Calculated properties

monoclinic Pd3Pt2NiSiGe2 in Pm, No. 6 | WC | density of states within about 0.4 eV of the Fermi level: 0.261 states/eV per atom
C40 CrSi2 in P6_222, No. 180, (0001) facet, 4.2 Å film | AM05 (remark: doubtful) | calculated band gap: 0.00 eV; vs lab value: bulk CrSi2 (C40, P6222): band gap 0.35 eV (thermal gap, resistivity and Hall effect)
TiO2 in P3121, (10-11) surface, 3.9 Å film | DFT-LDA | electron affinity: 5.15 eV; vs lab value: TiO2 (phase not stated): electron affinity 3.9 eV
monoclinic Cd2V2O7 in C2/m, No. 12, (110) facet, 16.6 Å film | PBE0 | calculated smallest direct gap: 4.969 eV